DFT results

crystal & symmetry & case & method & bulk modulus [GPa] & observed \\
\hline
cubic Sn$_{3}$Y & - & using the YIn$_{3}$ cell parameters & PBE & 70 & - \\
ZrPtSe4 & P2/m & - & PBE+D3(BJ) & 41 & - \\
cubic SrF2 & Fm-3m & - & LDA & 86 & bulk modulus 71.3 GPa (fluorite, 295 K, adiabatic, ultrasonic pulse) \\
Ge$_{2}$SSe & Pmn2$_{1}$, No. 31 & - & LDA & 48 & - \\